Calculations on cubic KO₃Pa (Pm3̄m) with r2SCAN meta-GGA yield a calculated hydrostatic band-gap deformation potential (∂E_g/∂ ln V) of -0.93 eV, a hydrostatic pressure coefficient of E_g of 6.5 meV per GPa and a calculated dE_g^dir/d ln V of -1.87 eV.
Calculations on tetragonal lanthanum oxyfluoride (P4/nmm) with r2SCAN meta-GGA yield a calculated hydrostatic band-gap deformation potential (∂E_g/∂ ln V) of -1.58 eV, a hydrostatic pressure coefficient of E_g of 13.8 meV per GPa and a calculated dE_g^dir/d ln V of -1.58 eV.
Calculations on CuAuI2 (Cmme) with r²SCAN+rVV10 yield a calculated hydrostatic band-gap deformation potential (∂E_g/∂ ln V) of 3.64 eV, a hydrostatic pressure coefficient of E_g of -187.5 meV per GPa and a calculated dE_g^dir/d ln V of 0.52 eV.